First-principles data

BaGaSbO [Pmc21] / DFT (r2SCAN) / conduction-band effective mass 0.34 m0
CaAgAsO4 [Cmcm, No. 63] / DFT (r2SCAN) / conduction-band effective mass 0.39 m0
vacancy-ordered double perovskite cesium tellurium iodide / r2SCAN+rVV10 / conduction-band effective mass 0.29 m0
SrGeN2 [I-42d, No. 122] / DFT (r2SCAN) / conduction-band effective mass 0.31 m0
HgTaO3 [P-31m, No. 162] / DFT (r2SCAN) / conduction-band effective mass 0.96 m0
MoTeBr [P-1, No. 2] / DFT (r2SCAN) / conduction-band effective mass 0.97 m0
tetragonal BiOI [P4/nmm] / r2SCAN+D4 / conduction-band effective mass 0.31 m0
ordered Ge0.5Si0.5O2 [I-4, No. 82] / DFT (r2SCAN) / conduction-band effective mass 0.55 m0
TcSeS [F-43m, No. 216] / DFT (r2SCAN) / conduction-band effective mass 0.42 m0
CdZnSi2As4 [I-4] / r2SCAN+rVV10 / conduction-band effective mass 0.14 m0
CuScS2 [P3m1, No. 156] / DFT (r2SCAN) / conduction-band effective mass 0.90 m0
LiGe2N3 [Cmc21, No. 36] / DFT (PBEsol) / conduction-band effective mass 0.32 m0
tetragonal cesium silver bismuth bromide / r2SCAN+rVV10 / conduction-band effective mass 0.33 m0
AuGaS3 [Pmma, No. 51] / DFT (r2SCAN) / conduction-band effective mass 0.29 m0
YZrTaO6 [Cc, No. 9] / DFT (r2SCAN) / conduction-band effective mass 1.73 m0
Li2Ba3CuAs3 [P3m1, No. 156] / DFT (r2SCAN) / conduction-band effective mass 0.34 m0